Calculated properties

Task: estimate the transition-state theory on RPBE//r2SCAN+rVV10 result for the reaction O-H* + AlH3(NMe3) → O-AlH2(NMe3)* + H2 (first ligand exchange) on α-cristobalite SiO2(101) with a single-silanol surface concentration of 4.9 × 10¹⁴ cm⁻² (1.63 nm² surface cell) (remark: r2SCAN+rVV10 missed its lab check on barriers; this method's largest rise lies between other states).
Answer: log10 of the rate of crossing the barrier in s⁻¹ (from the gas at 1 Torr, per free site, 100 °C) -7.5, log10 of the rate of crossing the barrier in s⁻¹ (from the gas at 1 Torr, per free site, 200 °C) -5.9, log10 of the rate of crossing the barrier in s⁻¹ (from the gas at 1 Torr, per free site, 300 °C) -4.8 and log10 of the rate of crossing the barrier in s⁻¹ (from the gas at 1 Torr, per free site, 400 °C) -4.1